Simulation summary

PET-OMAD-S+D3(BJ) (machine-learned potential) run on InGa5Al2Te8 (space group P3m1) finished: VRH shear modulus G = 19.41 GPa, Young's modulus (Voigt–Reuss–Hill average) = 48.98 GPa, elastic stiffness coefficient c11 = 72.24 GPa, elastic stiffness coefficient c12 = 23.82 GPa, elastic stiffness coefficient c13 = 16.32 GPa, elastic stiffness coefficient c33 = 55.23 GPa
LDA run on B2 IrAl, -1% strain applied along the [111] axis finished: atomic volume = 13.1 Å³ per atom
PBE+D4 run on InGaO2 (space group P-6m2) finished: atomic volume = 14.8 Å³ per atom
GGA-PBEsol run on Cs6CuAgO2 (space group P-6m2), -1.5% biaxial strain in the (0001) plane, other dimensions held finished: calculated lowest direct bandgap = 1.538 eV
GGA-PBE run on ordered Sn0.25Ge0.125Si0.625 (space group R3m), biaxial ε∥ = +1%, (100) plane finished: atomic volume = 25.0 Å³ per atom
SevenNet-l3i5 (machine-learned potential) run on LaMnZn2 (space group P4/mmm), -0.75% biaxial strain in the (001) plane finished: atomic volume = 19.0 Å³ per atom
LDA run on Pt4Zn3Ge3 (space group P2/m) (remark: doubtful: it includes the strain energy of another functional's geometry) finished: E_f = -0.36 eV atom⁻¹
r²SCAN run on TaNb2Te6, atomically thin sheet finished: work function φ = 4.76 eV
GGA-PBEsol run on Lu2SbBi (space group R-3m) finished: atomic volume = 27.9 Å³ per atom
GGA-PBEsol run on ordered RuGe0.25Si0.75 (space group R3) finished: atomic volume = 13.2 Å³ per atom
LAK run on ordered PbZr0.5Hf0.5O3 (space group Fm-3m) finished: calculated electronic band gap = 2.94 eV
r²SCAN run on Mn2Ni4HgGe (space group R-3m) finished: calculated electronic band gap = 0.00 eV